* Pd-Ni compound Pd2Ni5 (C2/m, #12), (100) face, 8.3 Å film: revPBE (remark: doubtful: it includes the strain energy of another functional's geometry) surface formation energy 1.79 J/m2
* orthorhombic tungsten telluride: DFT-LDA density of electronic states g(E) within roughly 0.4 eV on either side of the Fermi level 0.299 states/eV per atom
* beta-iron monoboride(001) (Pnma, #62), 6.0 Å film: GGA-PBE average distance from each atom to its closest neighbor 1.901 Å, film thickness measured between the outermost atomic centers 4.932 Å, minimum nearest-neighbour distance 1.670 Å
* hafnium tin sulfide (HfSnS4) (P-3m1, #164), neutral hafnium-on-tin antisite, 24-atom cell: PBE+D3(BJ) average outward displacement of the defect's nearest neighbors -0.013 Å, maximum host-atom displacement Δr_max 0.016 Å
* ordered AlAs0.5P0.5 (P3m1, #156), neutral phosphorus vacancy, 36-atom cell: GGA-PBE average outward displacement of the defect's nearest neighbors -0.197 Å, maximum host-atom displacement Δr_max 0.538 Å
* AuCu2Sn (Cmcm), (001) surface, 8.8 Å film: GGA-PBE (remark: doubtful) density of electronic states g(E) within roughly 0.2 eV on either side of the Fermi level 0.317 states/eV per atom
* hexagonal indium(III) nitride(10-10), 12.2 Å film: r2SCAN meta-GGA EA 4.78 eV [experiment: InN (P63mc): electron affinity = 5.8 eV (approximate)]
* Ge2Si3Sn(11-20) (P3m1, #156), 6.0 Å film, hydrogen-capped: HSE06@PBE calculated energy band gap 2.10 eV
* beryllium zinc cadmium oxide (Be10ZnCdO12) (P1, #1): MACE-MPA-0 (machine-learned potential) V/N 8.2 Å³/atom
* vacancy-ordered double perovskite cesium hexachloroplumbate(IV), (110) face, 7.6 Å film: GGA-PBE average distance from each atom to its closest neighbor 2.797 Å, film thickness measured between the outermost atomic centers 7.191 Å, minimum nearest-neighbour distance 2.539 Å
* titanium zirconium nitride (TiZr5N6) (P-6m2, #187): r2SCAN meta-GGA density of electronic states g(E) within roughly 0.4 eV on either side of the Fermi level 0.286 states/eV per atom
* HgMg3S4Se2Zn2 (Cm, #8): PW91 directionally averaged hole effective mass (harmonic mean) 0.507 m_e